Simulation summary

With PBEsol + Boltzmann transport, we obtain for Heusler InNi<sub>2</sub>Mg (remark: the same calculation in r2SCAN missed its lab check) a λ<sub>mfp</sub> at 295 K, from ρλ/ρ<sub>e</sub>-ph of 12.3 nm and a λ<sub>e</sub> (current-weighted, T = 295 K) of 15.9 nm.

With HSE06 (relaxed in HSE06), we obtain for a single N-for-O substitution in an amorphous oxide with cation composition In:Ga:Zn = 3:1:1 (on a threefold-coordinated O site with In neighbors at 2.09, 2.12 and 2.15 Å in the pristine host) (remark: a learned potential made the glass; not checked against measurements, and a related check on crystals missed; one site in one model) an effective correlation energy U of 0.66 eV.

Calculations on an O atom (bonded to 2 In and 2 Zn; 2.69 Å from the defect) at interstitial H (charge +1; as a hydroxyl; nearest metals Ga at 2.4 Å, Zn at 2.5 Å, Zn at 2.6 Å, Zn at 2.8 Å and Ga at 2.9 Å) in amorphous In-Ga-Zn oxide (In:Ga:Zn = 1:1:2) with HSE06 on r²SCAN geometries (remark: such values missed their lab check; a learned potential made the glass) yield a ¹⁷O quadrupole coupling constant (C_Q) of -2.02 MHz.

Calculations on a Cl atom (in ClH2Si; bonded to Si, and to Ga of the surface) of reacted SiH2Cl2 (split into ClH2Si (on Ga and N) and Cl (on Ga)) on pristine GaN (10-10) facet (at a coverage of 1.01/nm²) with r²SCAN ΔSCF on r²SCAN+rVV10 geometries (remark: not checked against measurements; other products may be lower) yield a Cl 2p3/2 XPS chemical shift referenced to the Cl atom bonded to Si in the free SiH<sub>2</sub>Cl<sub>2</sub> molecule of -1.33 eV, an initial-state contribution to the Cl 2p3/2 core-level shift relative to Cl bonded to Si in gas-phase SiH<sub>2</sub>Cl<sub>2</sub> of 0.58 eV and an electronic relaxation part of the chlorine 2p3/2 XPS shift, referenced to Cl attached to Si in SiH<sub>2</sub>Cl<sub>2</sub> vapour of -1.91 eV.